Relaxed structures from a DFT study of these cases:
- the etch step (*Si)2(*SiH)SiH + H2O2(g) → (*Si)(*SiH)SiH(OH) + *Si(OH) (H2O2 breaking the Si-Si back bond; doped with As; As in place of a subsurface Si, two bonds from the site) on Si(100)-(2×1), with one H on each dimer atom
- the etch step H2O2(g) → H2O (near the surface, with no covalent bond to it) + O (on the site's neighbour Si and a further Si), with the surface's Si-Si and As-Si parted (the first reaction of H2O2 near the Si-Si back bond of (*Si)2(*SiH)SiH; doped with As; As in place of a subsurface Si, two bonds from the site) on Si(100)-(2×1), with one H on each dimer atom

They can include metastable forms, forms that only their symmetry keeps from distorting, and reference structures, such as a clean host or a free molecule. Many lattices were held, and may come from another functional. Learned potentials proposed many of the starting structures, and made any amorphous part.

A slab (1 As, 26 H, 2 O and 55 Si atoms, net moment 1 μB), relaxed in r2SCAN+rVV10 with the first 32 atoms held:
84
Lattice="10.8715 0 0 0 10.8715 0 0 0 25" pbc="T T F"
H 0.806 0.806 6.005
H 6.239 0.804 6
H 1.912 1.912 6.005
H 7.35 1.914 6
H 3.524 3.524 6.005
H 8.957 3.522 6
H 4.63 4.63 6.005
H 10.068 4.632 6
H 0.804 6.239 6
H 6.242 6.242 6.005
H 7.348 7.348 6.005
H 1.914 7.35 6
H 3.522 8.957 6
H 8.959 8.959 6.005
H 4.632 10.068 6
H 10.066 10.066 6.005
Si 0 0 6.928
Si 5.436 0 6.928
Si 2.718 2.718 6.928
Si 8.154 2.718 6.928
Si 0 5.436 6.928
Si 5.436 5.436 6.928
Si 2.718 8.154 6.928
Si 8.154 8.154 6.928
Si 4.077 1.359 8.287
Si 9.513 1.359 8.287
Si 1.359 4.077 8.287
Si 6.795 4.077 8.287
Si 4.077 6.795 8.287
Si 9.513 6.795 8.287
Si 1.359 9.513 8.287
Si 6.795 9.513 8.287
Si 8.127 0.022 9.63
Si 5.462 2.697 9.636
Si 10.851 2.746 9.632
Si 8.168 5.41 9.64
Si 2.706 5.457 9.644
Si 0.043 8.126 9.646
Si 5.412 8.165 9.649
Si 2.738 10.845 9.64
Si 1.356 1.364 10.903
Si 4.085 4.071 10.916
Si 6.773 6.762 10.932
Si 9.508 9.508 10.887
Si 6.79 1.358 11.063
Si 9.511 4.083 11.063
Si 1.397 6.8 11.101
Si 4.077 9.508 11.082
Si 10.8 0.055 12.191
Si 2.734 2.704 12.214
Si 8.162 8.135 12.19
Si 8.113 2.753 12.436
As 5.249 5.565 12.355
Si 5.425 0.001 12.461
Si 0.004 5.456 12.453
Si 2.679 8.231 12.521
Si 9.517 1.322 13.694
Si 3.981 1.416 13.726
Si 1.405 3.968 13.651
Si 6.669 4.179 13.672
Si 9.461 6.891 13.694
Si 6.914 9.459 13.652
Si 1.209 9.684 13.679
Si 3.913 7.559 14.456
Si 2.135 0.574 14.92
Si 0.441 2.242 14.875
Si 4.972 3.147 14.945
Si 7.703 5.902 14.882
Si 10.348 8.702 14.908
Si 8.645 10.394 14.904
Si 6.165 7.702 15.004
Si 3.001 4.377 15.255
O 3.226 6.177 15.348
O 3.28 8.631 15.59
H 2.758 6.563 16.111
H 3.908 9.041 16.194
H 2.459 0.234 16.336
H 0.078 2.686 16.255
H 5.472 2.707 16.283
H 8.064 5.482 16.269
H 10.745 8.326 16.3
H 8.214 10.751 16.289
H 6.062 8.174 16.429
H 2.498 4.306 16.662

A slab (1 As, 26 H, 2 O and 55 Si atoms, net moment 1 μB), relaxed in r2SCAN+rVV10 with the first 32 atoms held:
84
Lattice="10.8715 0 0 0 10.8715 0 0 0 25" pbc="T T F"
H 0.806 0.806 6.005
H 6.239 0.804 6
H 1.912 1.912 6.005
H 7.35 1.914 6
H 3.524 3.524 6.005
H 8.957 3.522 6
H 4.63 4.63 6.005
H 10.068 4.632 6
H 0.804 6.239 6
H 6.242 6.242 6.005
H 7.348 7.348 6.005
H 1.914 7.35 6
H 3.522 8.957 6
H 8.959 8.959 6.005
H 4.632 10.068 6
H 10.066 10.066 6.005
Si 0 0 6.928
Si 5.436 0 6.928
Si 2.718 2.718 6.928
Si 8.154 2.718 6.928
Si 0 5.436 6.928
Si 5.436 5.436 6.928
Si 2.718 8.154 6.928
Si 8.154 8.154 6.928
Si 4.077 1.359 8.287
Si 9.513 1.359 8.287
Si 1.359 4.077 8.287
Si 6.795 4.077 8.287
Si 4.077 6.795 8.287
Si 9.513 6.795 8.287
Si 1.359 9.513 8.287
Si 6.795 9.513 8.287
Si 8.133 0.02 9.638
Si 5.471 2.687 9.637
Si 10.851 2.739 9.638
Si 8.185 5.4 9.637
Si 2.686 5.473 9.638
Si 0.021 8.133 9.639
Si 5.399 8.185 9.638
Si 2.739 10.85 9.639
Si 1.353 1.354 10.904
Si 4.026 4.027 10.869
Si 6.847 6.847 10.869
Si 9.52 9.519 10.905
Si 6.796 1.352 11.071
Si 9.521 4.076 11.071
Si 1.357 6.802 11.075
Si 4.069 9.513 11.075
Si 2.705 2.701 12.225
As 5.429 5.446 12.178
Si 8.173 8.167 12.226
Si 0.006 10.869 12.219
Si 8.165 2.708 12.449
Si 0.002 5.441 12.467
Si 2.704 8.166 12.472
Si 5.432 10.868 12.464
Si 9.592 1.279 13.705
Si 3.991 1.42 13.7
Si 1.426 3.992 13.698
Si 6.742 4.132 13.698
Si 4.124 6.741 13.736
Si 9.452 6.885 13.705
Si 6.881 9.448 13.696
Si 1.274 9.594 13.728
Si 2.203 0.513 14.929
Si 0.504 2.211 14.918
Si 4.932 3.209 14.881
Si 3.234 4.895 14.883
Si 7.661 5.943 14.885
Si 5.974 7.642 14.88
Si 10.362 8.669 14.939
Si 8.663 10.367 14.918
O 2.708 8.1 16.246
H 2.588 0.167 16.327
H 0.127 2.604 16.308
H 5.355 2.871 16.272
H 2.891 5.245 16.299
H 7.997 5.519 16.275
H 5.582 7.995 16.285
H 10.717 8.283 16.332
H 8.266 10.752 16.305
H 3.611 8.375 16.476
H 2.306 6.645 17.374
O 2.245 7.602 17.529

A slab (1 As, 26 H, 2 O and 55 Si atoms, net moment 1 μB), relaxed in r2SCAN+rVV10 with the first 32 atoms held:
84
Lattice="10.8715 0 0 0 10.8715 0 0 0 25" pbc="T T F"
H 0.806 0.806 6.005
H 6.239 0.804 6
H 1.912 1.912 6.005
H 7.35 1.914 6
H 3.524 3.524 6.005
H 8.957 3.522 6
H 4.63 4.63 6.005
H 10.068 4.632 6
H 0.804 6.239 6
H 6.242 6.242 6.005
H 7.348 7.348 6.005
H 1.914 7.35 6
H 3.522 8.957 6
H 8.959 8.959 6.005
H 4.632 10.068 6
H 10.066 10.066 6.005
Si 0 0 6.928
Si 5.436 0 6.928
Si 2.718 2.718 6.928
Si 8.154 2.718 6.928
Si 0 5.436 6.928
Si 5.436 5.436 6.928
Si 2.718 8.154 6.928
Si 8.154 8.154 6.928
Si 4.077 1.359 8.287
Si 9.513 1.359 8.287
Si 1.359 4.077 8.287
Si 6.795 4.077 8.287
Si 4.077 6.795 8.287
Si 9.513 6.795 8.287
Si 1.359 9.513 8.287
Si 6.795 9.513 8.287
Si 8.137 0.021 9.649
Si 5.47 2.691 9.641
Si 10.851 2.735 9.649
Si 8.18 5.402 9.64
Si 2.694 5.463 9.642
Si 0.024 8.127 9.637
Si 5.408 8.178 9.641
Si 2.745 10.847 9.637
Si 1.378 1.353 10.929
Si 4.089 4.082 10.903
Si 6.79 6.783 10.902
Si 9.518 9.493 10.929
Si 6.795 1.355 11.086
Si 9.515 4.076 11.085
Si 1.345 6.79 11.079
Si 4.082 9.527 11.079
Si 10.827 0.044 12.224
Si 2.725 2.738 12.234
Si 8.132 8.147 12.234
As 5.304 5.568 12.301
Si 2.687 8.185 12.427
Si 5.427 0.015 12.493
Si 8.136 2.735 12.475
Si 10.856 5.444 12.492
Si 9.571 1.298 13.734
Si 3.988 1.454 13.733
Si 1.434 4.016 13.716
Si 6.678 4.194 13.674
Si 9.416 6.883 13.732
Si 6.853 9.434 13.717
Si 3.691 7.183 14.366
Si 1.676 9.195 14.364
Si 0.502 2.22 14.925
Si 4.906 3.279 14.916
Si 7.591 5.967 14.916
Si 8.649 10.368 14.926
Si 2.223 0.544 15.009
Si 3.172 4.951 15.008
Si 5.922 7.702 15.021
Si 10.326 8.649 15.007
O 2.677 8.191 15.316
H 0.122 2.62 16.312
H 5.347 2.921 16.295
H 7.956 5.526 16.294
H 8.25 10.745 16.313
H 2.667 0.423 16.433
H 2.725 5.035 16.432
H 5.845 8.149 16.443
H 10.443 8.205 16.432
H 3.186 8.434 17.128
O 3.627 8.524 17.988
H 2.911 8.557 18.629

A slab (1 As, 26 H, 2 O and 55 Si atoms, net moment 1 μB), relaxed in r2SCAN+rVV10 with the first 32 atoms held:
84
Lattice="10.8715 0 0 0 10.8715 0 0 0 25" pbc="T T F"
H 0.806 0.806 6.005
H 6.239 0.804 6
H 1.912 1.912 6.005
H 7.35 1.914 6
H 3.524 3.524 6.005
H 8.957 3.522 6
H 4.63 4.63 6.005
H 10.068 4.632 6
H 0.804 6.239 6
H 6.242 6.242 6.005
H 7.348 7.348 6.005
H 1.914 7.35 6
H 3.522 8.957 6
H 8.959 8.959 6.005
H 4.632 10.068 6
H 10.066 10.066 6.005
Si 0 0 6.928
Si 5.436 0 6.928
Si 2.718 2.718 6.928
Si 8.154 2.718 6.928
Si 0 5.436 6.928
Si 5.436 5.436 6.928
Si 2.718 8.154 6.928
Si 8.154 8.154 6.928
Si 4.077 1.359 8.287
Si 9.513 1.359 8.287
Si 1.359 4.077 8.287
Si 6.795 4.077 8.287
Si 4.077 6.795 8.287
Si 9.513 6.795 8.287
Si 1.359 9.513 8.287
Si 6.795 9.513 8.287
Si 8.132 0.02 9.637
Si 5.472 2.686 9.637
Si 10.851 2.739 9.636
Si 8.184 5.4 9.637
Si 2.686 5.472 9.637
Si 0.023 8.132 9.638
Si 5.4 8.185 9.636
Si 2.74 10.847 9.639
Si 1.356 1.354 10.898
Si 4.027 4.029 10.868
Si 6.841 6.844 10.87
Si 9.515 9.514 10.899
Si 6.796 1.351 11.069
Si 9.519 4.074 11.067
Si 1.358 6.801 11.072
Si 4.074 9.512 11.073
Si 10.865 0.005 12.205
Si 2.707 2.699 12.22
As 5.421 5.448 12.184
Si 8.168 8.167 12.223
Si 8.16 2.711 12.445
Si 0.004 5.437 12.459
Si 2.712 8.16 12.465
Si 5.436 10.865 12.465
Si 9.589 1.285 13.699
Si 3.993 1.418 13.695
Si 1.426 3.99 13.688
Si 6.741 4.134 13.698
Si 9.443 6.87 13.693
Si 6.875 9.437 13.7
Si 1.28 9.606 13.696
Si 4.128 6.751 13.751
Si 2.202 0.515 14.92
Si 0.503 2.212 14.909
Si 4.931 3.207 14.877
Si 3.233 4.892 14.874
Si 7.651 5.948 14.886
Si 5.964 7.649 14.912
Si 10.35 8.676 14.889
Si 8.654 10.376 14.912
O 2.759 8.081 16.19
H 2.574 0.152 16.317
H 0.124 2.606 16.299
H 5.344 2.869 16.271
H 2.871 5.221 16.291
H 8.006 5.518 16.271
H 5.581 7.995 16.308
H 1.815 8.269 16.333
H 10.731 8.297 16.292
H 8.281 10.744 16.309
H 3.2 6.645 17.327
O 3.147 7.6 17.504

A slab (1 As, 26 H, 2 O and 55 Si atoms, net moment 1 μB), relaxed in r2SCAN+rVV10 with the first 32 atoms held:
84
Lattice="10.8715 0 0 0 10.8715 0 0 0 25" pbc="T T F"
H 0.806 0.806 6.005
H 6.239 0.804 6
H 1.912 1.912 6.005
H 7.35 1.914 6
H 3.524 3.524 6.005
H 8.957 3.522 6
H 4.63 4.63 6.005
H 10.068 4.632 6
H 0.804 6.239 6
H 6.242 6.242 6.005
H 7.348 7.348 6.005
H 1.914 7.35 6
H 3.522 8.957 6
H 8.959 8.959 6.005
H 4.632 10.068 6
H 10.066 10.066 6.005
Si 0 0 6.928
Si 5.436 0 6.928
Si 2.718 2.718 6.928
Si 8.154 2.718 6.928
Si 0 5.436 6.928
Si 5.436 5.436 6.928
Si 2.718 8.154 6.928
Si 8.154 8.154 6.928
Si 4.077 1.359 8.287
Si 9.513 1.359 8.287
Si 1.359 4.077 8.287
Si 6.795 4.077 8.287
Si 4.077 6.795 8.287
Si 9.513 6.795 8.287
Si 1.359 9.513 8.287
Si 6.795 9.513 8.287
Si 8.134 0.019 9.637
Si 5.473 2.685 9.636
Si 10.851 2.74 9.637
Si 8.185 5.4 9.636
Si 2.685 5.474 9.636
Si 0.022 8.132 9.639
Si 5.399 8.185 9.636
Si 2.739 10.849 9.639
Si 1.353 1.353 10.9
Si 4.027 4.03 10.865
Si 6.843 6.844 10.867
Si 9.517 9.516 10.9
Si 6.799 1.351 11.068
Si 9.52 4.074 11.068
Si 1.358 6.802 11.073
Si 4.072 9.512 11.073
Si 2.703 2.705 12.216
As 5.427 5.444 12.179
Si 8.169 8.165 12.221
Si 0.002 10.869 12.211
Si 8.164 2.708 12.445
Si 0.001 5.441 12.463
Si 2.708 8.163 12.468
Si 5.436 10.865 12.459
Si 9.589 1.276 13.699
Si 3.994 1.422 13.682
Si 1.426 3.993 13.691
Si 6.746 4.13 13.697
Si 4.13 6.747 13.74
Si 9.45 6.883 13.698
Si 6.88 9.441 13.695
Si 1.267 9.59 13.716
Si 2.201 0.519 14.903
Si 0.499 2.213 14.91
Si 4.935 3.204 14.872
Si 3.24 4.891 14.871
Si 7.662 5.942 14.88
Si 5.975 7.639 14.892
Si 10.356 8.669 14.931
Si 8.657 10.366 14.914
O 2.679 8.144 16.112
H 3.329 8.852 16.242
H 2.604 0.164 16.299
H 0.129 2.598 16.304
H 5.343 2.861 16.267
H 2.898 5.231 16.29
H 8.003 5.52 16.271
H 5.581 7.985 16.291
H 10.713 8.286 16.325
H 8.259 10.753 16.3
H 2.842 6.694 17.296
O 2.603 7.621 17.469

A slab (1 As, 26 H, 2 O and 55 Si atoms, net moment 1 μB), relaxed in r2SCAN+rVV10 with the first 32 atoms held:
84
Lattice="10.8715 0 0 0 10.8715 0 0 0 25" pbc="T T F"
H 0.806 0.806 6.005
H 6.239 0.804 6
H 1.912 1.912 6.005
H 7.35 1.914 6
H 3.524 3.524 6.005
H 8.957 3.522 6
H 4.63 4.63 6.005
H 10.068 4.632 6
H 0.804 6.239 6
H 6.242 6.242 6.005
H 7.348 7.348 6.005
H 1.914 7.35 6
H 3.522 8.957 6
H 8.959 8.959 6.005
H 4.632 10.068 6
H 10.066 10.066 6.005
Si 0 0 6.928
Si 5.436 0 6.928
Si 2.718 2.718 6.928
Si 8.154 2.718 6.928
Si 0 5.436 6.928
Si 5.436 5.436 6.928
Si 2.718 8.154 6.928
Si 8.154 8.154 6.928
Si 4.077 1.359 8.287
Si 9.513 1.359 8.287
Si 1.359 4.077 8.287
Si 6.795 4.077 8.287
Si 4.077 6.795 8.287
Si 9.513 6.795 8.287
Si 1.359 9.513 8.287
Si 6.795 9.513 8.287
Si 8.133 0.021 9.637
Si 5.471 2.686 9.637
Si 10.852 2.739 9.639
Si 8.188 5.399 9.637
Si 2.686 5.471 9.637
Si 0.021 8.13 9.638
Si 5.399 8.186 9.636
Si 2.738 10.853 9.639
Si 1.357 1.358 10.905
Si 4.019 4.02 10.869
Si 6.848 6.847 10.866
Si 9.517 9.516 10.899
Si 6.798 1.355 11.069
Si 9.522 4.076 11.072
Si 1.35 6.792 11.072
Si 4.073 9.519 11.07
Si 2.694 2.711 12.238
As 5.436 5.433 12.166
Si 8.167 8.172 12.224
Si 0.001 10.869 12.207
Si 2.706 8.16 12.448
Si 5.433 0.005 12.464
Si 8.169 2.708 12.45
Si 0.004 5.43 12.478
Si 9.601 1.28 13.7
Si 3.992 1.428 13.7
Si 1.42 3.991 13.732
Si 6.74 4.125 13.703
Si 4.128 6.736 13.698
Si 9.449 6.885 13.699
Si 6.876 9.452 13.695
Si 1.28 9.591 13.701
Si 2.208 0.5 14.915
Si 0.505 2.194 14.936
Si 4.922 3.223 14.889
Si 3.23 4.92 14.892
Si 7.631 5.965 14.864
Si 5.94 7.659 14.877
Si 10.359 8.679 14.916
Si 8.66 10.376 14.911
H 2.597 0.113 16.304
H 0.12 2.525 16.334
H 5.347 2.882 16.279
H 2.932 5.361 16.288
O 10.848 5.359 16.272
H 7.963 5.56 16.271
H 5.529 7.992 16.273
H 10.727 8.313 16.316
H 8.274 10.752 16.303
H 9.941 5.622 16.501
O 0.455 4.9 17.568
H 1.138 5.565 17.738

A slab (1 As, 26 H, 2 O and 55 Si atoms, net moment 1 μB), relaxed in r2SCAN+rVV10 with the first 32 atoms held:
84
Lattice="10.8715 0 0 0 10.8715 0 0 0 25" pbc="T T F"
H 0.806 0.806 6.005
H 6.239 0.804 6
H 1.912 1.912 6.005
H 7.35 1.914 6
H 3.524 3.524 6.005
H 8.957 3.522 6
H 4.63 4.63 6.005
H 10.068 4.632 6
H 0.804 6.239 6
H 6.242 6.242 6.005
H 7.348 7.348 6.005
H 1.914 7.35 6
H 3.522 8.957 6
H 8.959 8.959 6.005
H 4.632 10.068 6
H 10.066 10.066 6.005
Si 0 0 6.928
Si 5.436 0 6.928
Si 2.718 2.718 6.928
Si 8.154 2.718 6.928
Si 0 5.436 6.928
Si 5.436 5.436 6.928
Si 2.718 8.154 6.928
Si 8.154 8.154 6.928
Si 4.077 1.359 8.287
Si 9.513 1.359 8.287
Si 1.359 4.077 8.287
Si 6.795 4.077 8.287
Si 4.077 6.795 8.287
Si 9.513 6.795 8.287
Si 1.359 9.513 8.287
Si 6.795 9.513 8.287
Si 8.133 0.02 9.637
Si 5.472 2.686 9.637
Si 10.851 2.74 9.637
Si 8.185 5.4 9.637
Si 2.686 5.473 9.636
Si 0.022 8.133 9.639
Si 5.399 8.185 9.636
Si 2.739 10.849 9.638
Si 1.353 1.354 10.899
Si 4.026 4.029 10.867
Si 6.845 6.846 10.869
Si 9.517 9.516 10.902
Si 6.797 1.35 11.068
Si 9.521 4.076 11.069
Si 1.357 6.8 11.073
Si 4.07 9.511 11.072
Si 0.001 0 12.211
Si 2.701 2.704 12.218
As 5.428 5.445 12.179
Si 8.171 8.166 12.224
Si 8.164 2.708 12.446
Si 0.002 5.441 12.466
Si 2.706 8.163 12.468
Si 5.435 10.863 12.46
Si 9.588 1.278 13.7
Si 3.994 1.422 13.685
Si 1.426 3.993 13.695
Si 6.744 4.131 13.697
Si 4.129 6.745 13.74
Si 9.452 6.883 13.702
Si 6.878 9.441 13.697
Si 1.266 9.593 13.714
Si 2.198 0.521 14.902
Si 0.497 2.215 14.913
Si 4.934 3.204 14.874
Si 3.241 4.891 14.876
Si 7.663 5.94 14.884
Si 5.974 7.637 14.892
Si 10.359 8.67 14.933
Si 8.658 10.367 14.915
O 2.675 8.142 16.111
H 2.599 0.163 16.299
H 0.128 2.6 16.307
H 5.343 2.859 16.268
H 2.901 5.236 16.293
H 8.005 5.519 16.274
H 5.582 7.984 16.293
H 10.715 8.292 16.328
H 3.295 8.874 16.252
H 8.263 10.753 16.302
H 2.884 6.72 17.321
O 2.578 7.63 17.471

A slab (1 As, 26 H, 2 O and 55 Si atoms, net moment 1 μB), relaxed in r2SCAN+rVV10 with the first 32 atoms held:
84
Lattice="10.8715 0 0 0 10.8715 0 0 0 25" pbc="T T F"
H 0.806 0.806 6.005
H 6.239 0.804 6
H 1.912 1.912 6.005
H 7.35 1.914 6
H 3.524 3.524 6.005
H 8.957 3.522 6
H 4.63 4.63 6.005
H 10.068 4.632 6
H 0.804 6.239 6
H 6.242 6.242 6.005
H 7.348 7.348 6.005
H 1.914 7.35 6
H 3.522 8.957 6
H 8.959 8.959 6.005
H 4.632 10.068 6
H 10.066 10.066 6.005
Si 0 0 6.928
Si 5.436 0 6.928
Si 2.718 2.718 6.928
Si 8.154 2.718 6.928
Si 0 5.436 6.928
Si 5.436 5.436 6.928
Si 2.718 8.154 6.928
Si 8.154 8.154 6.928
Si 4.077 1.359 8.287
Si 9.513 1.359 8.287
Si 1.359 4.077 8.287
Si 6.795 4.077 8.287
Si 4.077 6.795 8.287
Si 9.513 6.795 8.287
Si 1.359 9.513 8.287
Si 6.795 9.513 8.287
Si 8.131 0.022 9.635
Si 5.467 2.693 9.633
Si 10.858 2.734 9.635
Si 8.166 5.41 9.622
Si 2.689 5.47 9.634
Si 0.035 8.124 9.632
Si 5.398 8.184 9.64
Si 2.739 10.852 9.658
Si 1.374 1.388 10.935
Si 4.043 4.049 10.875
Si 6.842 6.847 10.875
Si 9.533 9.515 10.875
Si 9.485 4.058 11.023
Si 6.784 1.355 11.059
Si 1.364 6.788 11.074
Si 4.064 9.493 11.089
As 5.442 5.44 12.221
Si 8.181 8.182 12.198
Si 0.016 10.856 12.194
Si 2.745 2.753 12.266
Si 8.153 2.707 12.432
Si 10.812 5.428 12.397
Si 5.421 0.008 12.456
Si 2.725 8.114 12.499
Si 1.252 3.918 13.633
Si 9.551 1.232 13.657
Si 3.999 1.433 13.724
Si 6.763 4.114 13.733
Si 9.44 6.876 13.669
Si 6.904 9.481 13.654
Si 1.285 9.571 13.699
Si 4.199 6.754 13.808
Si 2.196 0.492 14.91
Si 0.436 2.123 14.876
O 2.02 4.845 14.858
Si 7.668 5.971 14.888
Si 6.033 7.724 14.874
Si 10.363 8.651 14.9
Si 8.663 10.349 14.904
Si 5.023 3.117 14.978
Si 3.935 5.149 15.564
H 1.506 4.938 15.675
H 0.081 2.608 16.247
H 5.655 2.583 16.225
H 5.246 5.563 16.247
H 2.558 0.136 16.314
H 8.048 5.577 16.276
H 5.638 8.099 16.264
H 10.733 8.257 16.293
H 8.274 10.742 16.291
O 2.98 5.356 16.934
H 3.499 5.633 17.694

A slab (1 As, 26 H, 2 O and 55 Si atoms, net moment 1 μB), relaxed in r2SCAN+rVV10 with the first 32 atoms held:
84
Lattice="10.8715 0 0 0 10.8715 0 0 0 25" pbc="T T F"
H 0.806 0.806 6.005
H 6.239 0.804 6
H 1.912 1.912 6.005
H 7.35 1.914 6
H 3.524 3.524 6.005
H 8.957 3.522 6
H 4.63 4.63 6.005
H 10.068 4.632 6
H 0.804 6.239 6
H 6.242 6.242 6.005
H 7.348 7.348 6.005
H 1.914 7.35 6
H 3.522 8.957 6
H 8.959 8.959 6.005
H 4.632 10.068 6
H 10.066 10.066 6.005
Si 0 0 6.928
Si 5.436 0 6.928
Si 2.718 2.718 6.928
Si 8.154 2.718 6.928
Si 0 5.436 6.928
Si 5.436 5.436 6.928
Si 2.718 8.154 6.928
Si 8.154 8.154 6.928
Si 4.077 1.359 8.287
Si 9.513 1.359 8.287
Si 1.359 4.077 8.287
Si 6.795 4.077 8.287
Si 4.077 6.795 8.287
Si 9.513 6.795 8.287
Si 1.359 9.513 8.287
Si 6.795 9.513 8.287
Si 2.72 0.02 9.612
Si 8.13 0.021 9.632
Si 5.462 2.693 9.639
Si 10.852 2.744 9.646
Si 2.688 5.461 9.633
Si 0.029 8.112 9.633
Si 5.414 8.171 9.625
Si 8.194 5.394 9.663
Si 1.358 1.375 10.925
Si 4 4.012 10.886
Si 6.807 6.809 10.907
Si 9.511 9.493 10.872
Si 4.104 9.58 10.971
Si 6.802 1.366 11.06
Si 9.553 4.078 11.111
Si 1.361 6.773 11.078
As 5.336 5.435 12.245
Si 8.187 8.13 12.207
Si 10.841 10.867 12.169
Si 2.72 2.693 12.29
Si 2.709 8.28 12.299
Si 5.454 10.851 12.43
Si 8.14 2.729 12.453
Si 0.077 5.401 12.56
Si 4.167 7.052 13.641
Si 1.259 9.585 13.631
Si 9.536 1.24 13.654
Si 4.021 1.354 13.703
Si 6.695 4.132 13.731
Si 9.458 6.848 13.706
Si 6.918 9.447 13.655
Si 1.474 3.89 13.873
H 2.206 6.369 14.528
O 3.13 6.461 14.804
Si 2.188 0.438 14.888
Si 0.425 2.077 14.898
Si 7.647 5.942 14.896
Si 6.022 7.696 14.894
Si 10.376 8.655 14.889
Si 8.67 10.349 14.902
Si 5.068 3.006 14.998
Si 3.015 3.928 15.771
H 5.759 2.397 16.177
H 2.55 0.015 16.272
H 0.04 2.422 16.298
H 7.974 5.545 16.296
H 5.558 8.063 16.265
H 10.793 8.293 16.276
H 8.279 10.727 16.291
H 2.567 2.707 16.505
H 3.156 5.926 16.701
O 2.959 5.028 16.99
